Simulation summary

H2O adsorbed on fluorinated anatase TiO2(101), with 5.2 terminal F and 5.2 bridging F per nm², coverage 0.86 per nm², intact
functional: RPA@PBEsol//r²SCAN+rVV10
remark: not checked against measurements
binding energy to the surface (negative if bound): -0.24 eV

Ge₂H₆ on clean Cu(111), molecular adsorption, coverage 1.14 nm⁻²
functional: rev-vdW-DF2
remark: the same calculation in r2SCAN+rVV10 missed its lab check; partly dissociated, with a bond stretched by over 18%; at best metastable, as a reacted form is lower in r2SCAN+rVV10
binding energy to the surface (negative if bound): -0.88 eV

CH3CN adsorbed on Si-terminated CoSi2(111)
functional: r²SCAN+rVV10//rev-vdW-DF2
remark: the same calculation in rev-vdW-DF2 missed its lab check
ΔE_ads (negative for stable adsorption): -1.50 eV
formation energy taking CH₄(g), NH₃(g) and H₂(g) as reference states: 2.33 eV

H₂S adsorbate on a hydroxylated In₂O₃(111) surface (bixbyite structure) with a bridging OH coverage of 3.4 per nm², molecular adsorption, coverage 0.56 nm⁻²
functional: RPBE-D3//r²SCAN+rVV10
remark: not checked against measurements; at best metastable, as a reacted form is lower in r2SCAN+rVV10
binding energy to the surface (negative if bound): -0.57 eV